Simulation summary

B8 aluminum arsenide
functional: r2SCAN+D3(BJ)
remark: doubtful: it includes the strain energy of another functional's geometry
formation energy: -0.32 eV/atom
lab value: AlAs (F-43m): formation enthalpy = -27.8 kcal/mol (298 K)

Co2AgSn (P4/mmm)
functional: DFT (PBEsol)
formation energy: 0.20 eV/atom